DFT results

Compound & Case & Theory & Remark & ¹⁷O NMR quadrupolar coupling parameter C_Q [MHz] & Electric field gradient asymmetry parameter \\
\hline
amorphous InGaZnO4 (cooled at 270 K/ps) & O atom (bonded to 2 In, 1 Ga and 1 Zn; 2.93 Å from the defect) at an O vacancy holding one H (charge -1; as H on metal; the missing O was bonded to 2 In and 2 Zn; nearest metals Zn at 1.8 Å, In at 2.1 Å, Zn at 2.1 Å, In at 2.4 Å and Ga at 3.3 Å) & r2SCAN & such values missed their lab check; a learned potential made the glass; it may ionize in a larger cell; metals trap two of the electrons, and in HSE06 such forms are almost never as stable as charge +1 & -1.93 & 0.54 \\